Computed values

formula & case & functional & remark & O 1s binding energy shift in the initial-state approximation, relative to the O mean in the pristine film [eV] & initial-state O 1s core-level binding energy shift relative to the same atom in the defect-free structure [eV] \\
\hline
amorphous ternary oxide containing indium and gallium in a mole ratio of 1 to 2 & O atom (bonded to 3 Ga; 3.14 Å from the defect) at an O vacancy holding two H (charge +2; as one H on metal and a hydroxyl; the missing O was bonded to 2 In and 1 Ga; nearest metals Ga at 1.9 Å, In at 2.3 Å, In at 2.4 Å, In at 3.4 Å and Ga at 3.5 Å) & DFT-r2SCAN & not checked against measurements; a learned potential made the glass; includes a lasting rearrangement of the glass; without the cell's charged background, about 0.2 eV higher per unit of positive charge; with the core hole its sign may differ & 0.23 & -0.14 \\
amorphous In-Ga-Zn oxide (In:Ga:Zn = 3:2:1) & O atom (bonded to 2 In and 2 Ga; 3.54 Å from the defect) at an O vacancy holding two H (charge 0; as two H on metals; the missing O was bonded to 1 In and 2 Ga; nearest metals Ga at 2.1 Å, In at 2.1 Å, Ga at 2.4 Å, Ga at 3.2 Å and In at 3.7 Å) & DFT-r2SCAN & not checked against measurements; a learned potential made the glass; with the core hole its sign may differ & 0.55 & 0.08 \\
a-InGaZnO (In:Ga:Zn = 2:3:1) & O atom (bonded to 1 In and 2 Ga; to 1 In, 2 Ga and 1 Zn without the defect; 2.62 Å from the defect) at an O vacancy with one H 6.0 Å away (charge -1; as H on metal; the missing O was bonded to 1 In and 2 Ga; the metals nearest to the vacant site are In at 2.0 Å, Zn at 2.3 Å, Ga at 2.5 Å, Ga at 3.0 Å and In at 3.1 Å) & DFT-r2SCAN & not checked against measurements; a learned potential made the glass; it may ionize in a larger cell; metals trap two of the electrons, and in HSE06 such forms are almost never as stable as charge +1; without the cell's charged background, about 0.2 eV higher per unit of positive charge; with the core hole its sign may differ & 0.39 & -0.62 \\
a-InGaZnO (In:Ga:Zn = 1:4:1) & O atom (bonded to 2 Ga and 1 Zn; 3.99 Å from the defect) at interstitial H (charge -1; as a hydroxyl; nearest metals Ga at 2.3 Å, Ga at 2.5 Å, Ga at 2.5 Å, Ga at 2.6 Å and Ga at 2.7 Å) & DFT-r2SCAN & not checked against measurements; a learned potential made the glass; it may ionize in a larger cell; metals trap two of the electrons, and in HSE06 such forms are almost never as stable as charge +1; without the cell's charged background, about 0.2 eV higher per unit of positive charge; with the core hole its sign may differ & 0.04 & 0.56 \\
amorphous ternary oxide containing gallium and zinc in a mole ratio of 1 to 2 & O atom (bonded to 1 Ga and 2 Zn; 3.13 Å from the defect) at an O vacancy (charge 0; the missing O was bonded to 1 Ga and 2 Zn; nearest metals Zn at 1.3 Å, Ga at 1.6 Å, Zn at 2.2 Å, Zn at 3.4 Å and Ga at 3.4 Å) & DFT-r2SCAN & not checked against measurements; a learned potential made the glass; with the core hole its sign may differ & -0.26 & 0.06 \\
amorphous ternary oxide containing indium and gallium in a mole ratio of 2 to 1 & O atom (neighbours Ga at 1.91 Å (which has 5 O), In at 2.04 Å (5 O), In at 2.07 Å (5 O); 3.92 Å from the defect) at an O vacancy (charge +2; the missing O was bonded to 3 In and 1 Ga; nearest metals Ga at 1.8 Å, In at 2.1 Å, In at 2.1 Å, In at 2.6 Å and Ga at 3.8 Å) & DFT-r2SCAN & not checked against measurements; a learned potential made the glass; includes a lasting rearrangement of the glass; without the cell's charged background, about 0.2 eV higher per unit of positive charge; with the core hole its sign may differ & -0.18 & 0.53 \\
amorphous ternary oxide containing indium and zinc in a mole ratio of 2 to 1 & O atom (bonded to 2 In and 1 Zn; 3.14 Å from the defect) at an O vacancy (charge +2; the missing O was bonded to 3 In; nearest metals In at 2.4 Å, In at 2.5 Å, Zn at 2.8 Å, In at 3.2 Å and In at 3.4 Å) & DFT-r2SCAN & not checked against measurements; a learned potential made the glass; without the cell's charged background, about 0.2 eV higher per unit of positive charge; with the core hole its sign may differ & 0.03 & 0.13 \\
a-InGaZnO (In:Ga:Zn = 1:2:1) & O atom (bonded to 2 Ga and 1 Zn; to 2 Ga and 2 Zn without the defect; 2.91 Å from the defect) at an O vacancy with one H 3.3 Å away (charge -1; as H on metal; the missing O was bonded to 2 Ga and 1 Zn; the metals nearest to the vacant site are In at 1.5 Å, Ga at 1.8 Å, Zn at 2.1 Å, In at 3.2 Å and Ga at 3.3 Å) & DFT-r2SCAN & not checked against measurements; a learned potential made the glass; metals trap two of the electrons, and in HSE06 such forms are almost never as stable as charge +1; without the cell's charged background, about 0.2 eV higher per unit of positive charge; with the core hole its sign may differ & -0.30 & -0.63 \\
amorphous In-Ga oxide (In:Ga = 1:1) & O atom (bonded to 1 In and 2 Ga; 3.99 Å from the defect) at interstitial H (charge +1; as a hydroxyl; nearest metals Ga at 2.4 Å, Ga at 2.4 Å, In at 2.8 Å, In at 2.9 Å and Ga at 3.0 Å) & DFT-r2SCAN & not checked against measurements; a learned potential made the glass; includes a lasting rearrangement of the glass; without the cell's charged background, about 0.2 eV higher per unit of positive charge; with the core hole its sign may differ & 0.11 & 0.01 \\
amorphous ternary oxide containing indium and gallium in a mole ratio of 1 to 5 & O atom (bonded to 3 Ga; 3.08 Å from the defect) at an O vacancy (charge 0; the missing O was bonded to 3 Ga; nearest metals Ga at 1.4 Å, Ga at 1.8 Å, Ga at 2.2 Å, Ga at 3.4 Å and Ga at 3.4 Å) & DFT-r2SCAN & not checked against measurements; a learned potential made the glass; with the core hole its sign may differ & 0.24 & -0.22 \\
amorphous ternary oxide containing indium and gallium in a mole ratio of 3 to 1 & O atom (bonded to 3 In and 1 Ga; to 2 In and 1 Ga without the defect; 2.95 Å from the defect) at an O vacancy holding one H (charge -1; as H on metal; the missing O was bonded to 3 In and 1 Ga; nearest metals Ga at 1.7 Å, In at 1.9 Å, In at 2.4 Å, In at 2.5 Å and In at 3.6 Å) & DFT-r2SCAN & not checked against measurements; a learned potential made the glass; it may ionize in a larger cell; metals trap two of the electrons, and in HSE06 such forms are almost never as stable as charge +1; without the cell's charged background, about 0.2 eV higher per unit of positive charge; with the core hole its sign may differ & 0.24 & 0.02 \\
a-InGaZnO (In:Ga:Zn = 3:1:1) & O atom (bonded to 2 In, 1 Ga and 1 Zn; 3.57 Å from the defect) at interstitial H (charge -1; as a hydroxyl; nearest metals Zn at 2.6 Å, In at 2.9 Å, In at 2.9 Å, Ga at 3.0 Å and In at 3.1 Å) & DFT-r2SCAN & not checked against measurements; a learned potential made the glass; it may ionize in a larger cell; metals trap two of the electrons, and in HSE06 such forms are almost never as stable as charge +1; without the cell's charged background, about 0.2 eV higher per unit of positive charge; with the core hole its sign may differ & 0.05 & 0.00 \\